Computed values

At the r2SCAN on r2SCAN+rVV10 geometries level, an O atom (bonded to C; accepting an H bond from O; one of 2 alike) of intact adsorbed W(CO)6 on hydroxylated monoclinic HfO2(-111), with 2.3 terminal OH and 2.3 bridging OH per nm² (coverage 0.76 per nm²) (remark: a bond of the surface opens) shows a ground-state partial charge on O from Bader analysis of -1.18 e, a Bader charge on O in the core-hole state, including the charge of the hole of -0.71 e and a gain in QTAIM electron population of the adsorbate due to the core hole (exaggerates the charge transfer) of 0.15.
At the LAK on r2SCAN geometries level, an In atom (bonded to 6 O at 2.07 to 2.56 Å) in amorphous In-Zn oxide (In:Zn = 2:1) (defect-free, quenched sample 2) (remark: such values missed their lab check, which had only other elements; a learned potential made the glass) shows a C_Q(¹¹⁵In) of 275 MHz.
According to ωB97M-V//ωB97X-D3(BJ), gaseous PtCp (name: (cyclopentadienyl)platinum) (remark: not checked against measurements) has an electron affinity E(optimized neutral) − E(optimized anion) of 1.44 eV.
According to r2SCAN+rVV10 on rev-vdW-DF2 geometries, an ordered monolayer of the thiol C8H18S (R-SH → RS* + ½ H2, R = octyl) on clean (100) facet of TiN (remark: this kind of calculation missed its lab check) has a most stable coverage by energy per molecule (among 3.2, 3.74 and 4.48) of 4.48 molecules/nm².